Simulation summary

| crystal | system | method | remark | result |
|---|---|---|---|---|
| an isolated pair of neutral Sc and W atoms | lowest electronic state found, relative to the separate atoms | scalar-relativistic Hartree-Fock | not checked against measurements | E_int at R = 0.3 Å 8782.9 eV; E_int at R = 0.35 Å 5862.4 eV; E_int at R = 0.4 Å 4014.5 eV; E_int at R = 0.45 Å 2804.6 eV; E_int at R = 0.5 Å 2010.3 eV; E_int at R = 0.6 Å 1105.7 eV |
| Sc + Sr system (two neutral atoms in free space) | lowest state found, referenced to the free atoms | scalar-relativistic LDA | not checked against measurements | E_int at R = 0.6 Å 809.7 eV; E_int at R = 0.7 Å 501.0 eV; E_int at R = 0.8 Å 317.3 eV; E_int at R = 0.9 Å 202.0 eV; E_int at R = 1 Å 131.6 eV; E_int at R = 1.1 Å 87.87 eV |
| Sc + Re system (two neutral atoms in free space) | lowest state found, referenced to the free atoms | scalar-relativistic ωB97M-V | not checked against measurements | E_int at R = 0.3 Å 8893.7 eV; E_int at R = 0.35 Å 5942.0 eV; E_int at R = 0.4 Å 4070.8 eV; E_int at R = 0.45 Å 2847.6 eV; E_int at R = 0.5 Å 2042.7 eV; E_int at R = 0.6 Å 1122.0 eV |
| Zn + Xe system (two neutral atoms in free space) | lowest state found, referenced to the free atoms | scalar-relativistic ωB97M-V | not checked against measurements | E_int at R = 1.3 Å 51.61 eV; E_int at R = 1.4 Å 35.62 eV; E_int at R = 1.5 Å 24.89 eV; E_int at R = 1.6 Å 17.59 eV; E_int at R = 1.8 Å 9.091 eV; E_int at R = 2 Å 4.942 eV |
| P + Ca system (two neutral atoms in free space) | lowest state found, referenced to the free atoms | scalar-relativistic ωB97M-V | not checked against measurements | E_int at R = 1 Å 81.30 eV; E_int at R = 1.1 Å 51.84 eV; E_int at R = 1.2 Å 33.47 eV; E_int at R = 1.3 Å 22.05 eV; E_int at R = 1.4 Å 14.86 eV; E_int at R = 1.5 Å 10.16 eV |
| an isolated pair of neutral Kr and Lu atoms | lowest electronic state found, relative to the separate atoms | scalar-relativistic ωB97M-V | not checked against measurements | E_int at R = 2.4 Å 1.507 eV; E_int at R = 2.6 Å 0.812 eV; E_int at R = 2.8 Å 0.452 eV; E_int at R = 3 Å 0.255 eV; E_int at R = 3.25 Å 0.120 eV; E_int at R = 3.5 Å 0.046 eV |
| He + Y system (two neutral atoms in free space) | lowest state found, referenced to the free atoms | scalar-relativistic r2SCAN | not checked against measurements | E_int at R = 0.07 Å 9327.1 eV; E_int at R = 0.1 Å 5461.7 eV; E_int at R = 0.125 Å 3793.1 eV; E_int at R = 0.15 Å 2751.1 eV; E_int at R = 0.2 Å 1591.5 eV; E_int at R = 0.25 Å 1020.1 eV |
| an isolated pair of neutral O and Ne atoms | lowest electronic state found, relative to the separate atoms | scalar-relativistic r2SCAN | not checked against measurements | E_int at R = 0.3 Å 862.5 eV; E_int at R = 0.35 Å 600.1 eV; E_int at R = 0.4 Å 423.1 eV; E_int at R = 0.45 Å 302.3 eV; E_int at R = 0.5 Å 218.3 eV; E_int at R = 0.6 Å 118.0 eV |